Simulation summary

clean TiN (100) facet, reaction IMe → C5H7N2* + H* (by C-H scission, with the H going to the surface's N; IMe = 1,3-dimethylimidazol-2-ylidene), surface cell area 1.16 nm²
functional: r²SCAN+rVV10
length of the new H-N bond in the product: 1.03 Å